Simulation summary

[optB88-vdW] PtS2Cl6 (space group P-1): lowest zone-center optical phonon frequency (negative if imaginary) = 61.23 cm⁻¹